Computed values

formula & space group & case & functional & remark & density of electronic states g(E) within roughly 0.2 eV on either side of the Fermi level [states/eV per atom] & average Fermi velocity [10⁵ m/s] & spin polarization ratio near the Fermi energy [%] & maximum local spin moment [Bohr magnetons] \\
\hline
Mn2OsSi & Pmmm, #47 & +1.2% isotropic strain within the (100) plane & DFT (LDA) & doubtful & 0.712 & 2.293 & 66.87 & 2.443 \\